When Fe on Ga's site next to Ge on Ga's site in wurtzite GaN (space group P63mc) (charge +1, spin 5/2, about Cs symmetry) is calculated with HSE06, the total spin population on the Fe atoms is 4.14 electrons, the total spin population on the Ga atoms is 0.10 electrons, the total spin population on the Ge atoms is 0.01 electrons and the total spin population on the N atoms is 0.76 electrons.